Calculated properties

* Bi$_2$O$_3$($\bar{1}$01) with a Tl(0001) overlayer: r2SCAN+rVV10 with HSE06 band edges electron barrier height 1.23 eV
* Fm-3m Ag(100) on I-42d AgGaS2(101): r2SCAN+rVV10 with HSE06 band edges (remark: this method failed a lab check: a barrier's change between two metals on one substrate) electron barrier height 0.966 eV, hole barrier height 1.31 eV